compound & space group & functional & result \\
\hline
Mn2GeRuO6 & R3 & r²SCAN & ρ_calc 5.99 g/cm3; energy above the convex hull of competing phases 79 meV/atom; cohesive energy (E_coh) 5.05 eV atom⁻¹ \\
Co3Cl & I4/mmm & GGA-PBE & average volume per atom 16.2 Å³/atom \\